Computed values

tetragonal LiAgCdSiS4 in I-4, #82 by DFT-HSE06 => calculated band gap 3.23 eV
triclinic Al4SnO8 in P-1, #2 by DFT-HSE06 => calculated band gap 4.75 eV
CaAg3Zn2V2O12 in Pn-3 by DFT-r2SCAN => calculated band gap 0.00 eV
rhombohedral ordered In1.875Ga0.125O3 in R-3, #148 by DFT-r2SCAN => calculated band gap 1.68 eV
SeO2 in Pbca by G0W0 with spin-orbit coupling => calculated band gap 4.20 eV
Li11Hg4Sn4SbTe20 in I-4 by r²SCAN+rVV10 => calculated band gap 0.58 eV
GeSi19C20 in Pm by DFT-HSE06 => calculated band gap 3.06 eV
rhombohedral Ta2VCdP2S2 in R-3m, #166 by DFT-r2SCAN => calculated band gap 0.00 eV
trigonal ordered TaTe0.25S1.75 in P3m1, #156 by r²SCAN+rVV10 => calculated band gap 0.00 eV
Mo3OS5 in Cm by DFT-HSE06 => calculated band gap 1.49 eV
Sc3AsS3 in P41 by DFT-r2SCAN => calculated band gap 0.54 eV
tetragonal Ga16CON14 in P-4m2, #115 by r²SCANh => calculated band gap 2.22 eV
Mg3Be8SnTe12 in P1 by HSEsol => calculated band gap 1.26 eV
GdBi16InAs6Te18 in P1 by DFT-HSE06 => calculated band gap 0.55 eV
orthorhombic perovskite CaHfO3 by PBE0 => calculated band gap 6.91 eV
tetragonal AcRh2Ge2 in P4/nmm, #129 by DFT-r2SCAN => calculated band gap 0.00 eV